Computed values

* WCo7 (Fm-3m), biaxial ε∥ = +2%, (001) plane: PET-OMat-S (machine-learned potential) volume 11.5 Å³/atom
* B2 PdCu (Pm-3m): DFT-LDA density of states within about 0.2 eV of the Fermi level 0.997 states/eV per atom, mean Fermi velocity 3.037 10⁵ m/s, shear modulus (Hill average) 55.73 GPa, Young's modulus (Hill average) 153.3 GPa, elastic constant C11 231.6 GPa, elastic constant C12 191.5 GPa
* SnC (P-4m2): DFT (PBEsol) density of states within about 0.2 eV of the Fermi level 0.350 states/eV per atom
* Rb2AgRhF6 (Fm-3m): r2SCAN meta-GGA formation energy -2.28 eV/atom